First-principles data

non-crystalline In–Ga–Zn oxide with [In]:[Ga]:[Zn] = 4:2:3, O atom (bonded to 2 In and 1 Ga; 2.92 Å from the defect) at interstitial H (charge +1; as a hydroxyl; nearest metals Zn at 2.3 Å, Zn at 2.4 Å, Zn at 2.4 Å, In at 2.5 Å and Ga at 3.0 Å)
functional: r²SCAN
remark: not checked against measurements; a learned potential made the glass; without the cell's charged background, about 0.2 eV higher per unit of positive charge; with the core hole its sign may differ
initial-state O 1s core-level shift (CLS) from the mean O binding energy in the defect-free film: 0.40 eV
defect-induced initial-state shift in the O 1s binding energy of the same atom: 0.11 eV

InGaZnO$_4$ in a low-density amorphous state at 5.24 g/cm³, O atom (bonded to 4 In; 3.98 Å from the defect) at an O vacancy holding one H (charge -1; as H on metal; the missing O was bonded to 2 In and 2 Zn; nearest metals In at 1.7 Å, Zn at 1.8 Å, In at 2.1 Å, Zn at 2.3 Å and Ga at 3.4 Å)
functional: r²SCAN
remark: not checked against measurements; a learned potential made the glass; it may ionize in a larger cell; metals trap two of the electrons, and in HSE06 such forms are almost never as stable as charge +1; without the cell's charged background, about 0.2 eV higher per unit of positive charge; with the core hole its sign may differ
initial-state O 1s core-level shift (CLS) from the mean O binding energy in the defect-free film: -0.44 eV
defect-induced initial-state shift in the O 1s binding energy of the same atom: -0.14 eV

non-crystalline In–Ga–Zn oxide with [In]:[Ga]:[Zn] = 2:1:1, O atom (neighbours Ga at 1.85 Å (which has 5 O), In at 2.08 Å (6 O), In at 2.13 Å (6 O)), defect-free, melt-quenched sample 2
functional: r²SCAN
remark: not checked against measurements; a learned potential made the glass
initial-state O 1s core-level shift (CLS) from the mean O binding energy in the defect-free film: -0.78 eV

non-crystalline Ga$_2$O$_3$, O atom (bonded to 3 Ga; 3.63 Å from the defect) at interstitial H (charge +1; as a hydroxyl; nearest metals Ga at 2.3 Å, Ga at 2.4 Å, Ga at 2.4 Å, Ga at 2.8 Å and Ga at 3.0 Å)
functional: r²SCAN
remark: not checked against measurements; a learned potential made the glass; without the cell's charged background, about 0.2 eV higher per unit of positive charge; with the core hole its sign may differ
initial-state O 1s core-level shift (CLS) from the mean O binding energy in the defect-free film: -0.27 eV
defect-induced initial-state shift in the O 1s binding energy of the same atom: 0.09 eV

non-crystalline In–Ga–Zn oxide with [In]:[Ga]:[Zn] = 1:3:2, O atom (bonded to 1 In, 2 Ga and 1 Zn; 3.66 Å from the defect) at interstitial H (charge +1; as a hydroxyl; nearest metals Ga at 2.4 Å, Zn at 2.5 Å, Zn at 2.8 Å, Zn at 2.9 Å and Zn at 2.9 Å)
functional: r²SCAN
remark: not checked against measurements; a learned potential made the glass; without the cell's charged background, about 0.2 eV higher per unit of positive charge; with the core hole its sign may differ
initial-state O 1s core-level shift (CLS) from the mean O binding energy in the defect-free film: 0.60 eV
defect-induced initial-state shift in the O 1s binding energy of the same atom: 0.13 eV

amorphous In-Ga-Zn oxide (In:Ga:Zn = 2:1:2), O atom (bonded to 3 In and 1 Zn; 2.84 Å from the defect) at interstitial H (charge -1; as H on metal; nearest metals In at 1.8 Å, In at 2.0 Å, In at 3.0 Å, Ga at 3.0 Å and Zn at 3.2 Å)
functional: r²SCAN
remark: not checked against measurements; a learned potential made the glass; usually not the lowest form at this charge; without the cell's charged background, about 0.2 eV higher per unit of positive charge; with the core hole its sign may differ
initial-state O 1s core-level shift (CLS) from the mean O binding energy in the defect-free film: -0.08 eV
defect-induced initial-state shift in the O 1s binding energy of the same atom: -0.14 eV

amorphous In-Zn oxide (In:Zn = 1:5), O atom (of a hydroxyl; neighbours Zn at 1.97 Å (which has 5 O), Zn at 2.03 Å (5 O), Zn at 2.10 Å (5 O); H at 0.969 Å; 0.97 Å from the defect) at interstitial H (charge +1; as a hydroxyl; nearest metals Zn at 2.4 Å, Zn at 2.5 Å, Zn at 2.6 Å, Zn at 2.6 Å and Zn at 2.7 Å)
functional: r²SCAN
remark: not checked against measurements; a learned potential made the glass; includes a lasting rearrangement of the glass; without the cell's charged background, about 0.2 eV higher per unit of positive charge; with the core hole its sign may differ
initial-state O 1s core-level shift (CLS) from the mean O binding energy in the defect-free film: 0.50 eV
defect-induced initial-state shift in the O 1s binding energy of the same atom: 1.03 eV

amorphous In-Ga-Zn oxide (In:Ga:Zn = 3:1:2), O atom (neighbours Ga at 1.83 Å (which has 4 O), Ga at 2.02 Å (4 O), Zn at 2.12 Å (4 O), In at 2.14 Å (5 O); 1.69 Å from the defect) at an O vacancy (charge +2; the missing O was bonded to 1 In, 1 Ga and 2 Zn; nearest metals Ga at 1.9 Å, In at 2.4 Å, Zn at 2.4 Å, Zn at 2.9 Å and Zn at 3.0 Å)
functional: r²SCAN
remark: not checked against measurements; a learned potential made the glass; includes a lasting rearrangement of the glass; without the cell's charged background, about 0.2 eV higher per unit of positive charge; with the core hole its sign may differ
initial-state O 1s core-level shift (CLS) from the mean O binding energy in the defect-free film: 0.63 eV
defect-induced initial-state shift in the O 1s binding energy of the same atom: 0.70 eV

non-crystalline In–Ga–Zn oxide with [In]:[Ga]:[Zn] = 1:1:2, O atom (bonded to 2 Ga and 1 Zn; 3.72 Å from the defect) (the higher in shift of 2 such) at interstitial H (charge +1; as a hydroxyl; nearest metals Zn at 2.4 Å, Zn at 2.6 Å, Zn at 2.9 Å, In at 2.9 Å and In at 3.4 Å)
functional: r²SCAN
remark: not checked against measurements; a learned potential made the glass; without the cell's charged background, about 0.2 eV higher per unit of positive charge; with the core hole its sign may differ
initial-state O 1s core-level shift (CLS) from the mean O binding energy in the defect-free film: 0.03 eV
defect-induced initial-state shift in the O 1s binding energy of the same atom: -0.03 eV

non-crystalline In–Ga–Zn oxide with [In]:[Ga]:[Zn] = 1:2:1, O atom (bonded to 1 In, 1 Ga and 2 Zn; 3.45 Å from the defect) at interstitial H (charge -1; as H on metal; nearest metals Ga at 1.7 Å, Zn at 1.7 Å, Ga at 2.5 Å, Zn at 2.7 Å and Ga at 3.0 Å)
functional: r²SCAN
remark: not checked against measurements; a learned potential made the glass; usually not the lowest form at this charge; includes a lasting rearrangement of the glass; without the cell's charged background, about 0.2 eV higher per unit of positive charge; with the core hole its sign may differ
initial-state O 1s core-level shift (CLS) from the mean O binding energy in the defect-free film: 0.12 eV
defect-induced initial-state shift in the O 1s binding energy of the same atom: -0.01 eV

a-In-Zn-O (cation ratio In:Zn = 1:3), O atom (bonded to 1 In and 3 Zn; 3.00 Å from the defect) at an O vacancy holding one H (charge +1; as H on metal; the missing O was bonded to 1 In and 3 Zn; nearest metals Zn at 2.0 Å, Zn at 2.0 Å, In at 2.4 Å, Zn at 2.4 Å and Zn at 3.2 Å)
functional: r²SCAN
remark: not checked against measurements; a learned potential made the glass; without the cell's charged background, about 0.2 eV higher per unit of positive charge; with the core hole its sign may differ
initial-state O 1s core-level shift (CLS) from the mean O binding energy in the defect-free film: 0.38 eV
defect-induced initial-state shift in the O 1s binding energy of the same atom: 0.17 eV

amorphous In-Ga-Zn oxide (In:Ga:Zn = 5:1:6), O atom (bonded to 3 In and 1 Zn; 3.74 Å from the defect) at an O vacancy holding one H (charge +1; as H on metal; the missing O was bonded to 3 In; nearest metals In at 2.1 Å, In at 2.3 Å, In at 2.6 Å, In at 2.9 Å and In at 3.3 Å)
functional: r²SCAN
remark: not checked against measurements; a learned potential made the glass; without the cell's charged background, about 0.2 eV higher per unit of positive charge; with the core hole its sign may differ
initial-state O 1s core-level shift (CLS) from the mean O binding energy in the defect-free film: 0.78 eV
defect-induced initial-state shift in the O 1s binding energy of the same atom: 0.04 eV